DFT results

an NbOI2-type monolayer of NbOCl2, at +4% biaxial strain, relaxed from a polar start by r²SCAN+rVV10 (remark: not checked against measurements) => lattice constant along the metal-oxygen chain axis 4.020 Å, lattice constant along the halogen-bridged axis 6.947 Å, vertical distance between the topmost and bottommost atoms 3.83 angstrom, metal dimerization (long minus short metal-metal distance across the halogen bridges) 0.918 Å, in-plane 2D polarization 228 pC/m, effective charge from the dipole moment per metal atom divided by its polar displacement 8.5 e
single NbOBr2 sheet adopting the NbOI2 crystal structure, at -2% strain along the metal-oxygen chain axis with the other axis held, relaxed from a polar start by DFT (PBEsol) (remark: not checked against measurements; it has no polar well) => lattice constant along the metal-oxygen chain axis 3.786 Å, lattice constant along the halogen-bridged axis 6.966 Å, vertical distance between the topmost and bottommost atoms 4.17 angstrom, metal dimerization (long minus short metal-metal distance across the halogen bridges) 0.976 Å, 2D stress along the metal-oxygen chain axis (positive if tensile) -3.19 N/m, 2D stress along the halogen-bridged axis (positive if tensile) -0.05 N/m
NbOI2 monolayer (NbOI2 structure type), at +2% strain along the metal-oxygen chain axis with the other axis held, relaxed from a polar start by r²SCAN+rVV10 (remark: not checked against measurements) => lattice constant along the metal-oxygen chain axis 3.972 Å, lattice constant along the halogen-bridged axis 7.511 Å, vertical distance between the topmost and bottommost atoms 4.58 angstrom, metal dimerization (long minus short metal-metal distance across the halogen bridges) 1.267 Å, in-plane 2D polarization 173 pC/m, effective charge from the dipole moment per metal atom divided by its polar displacement 8.8 e